Computed values

compound	space group	case	functional	average selenium 3d5/2 XPS binding energy (initial-state estimate) [eV]	range of initial-state Se 3d5/2 binding energies across sites [eV]
MgIn2Se4	R-3m	element: Se	r2SCAN, initial state alone	52.65	1.17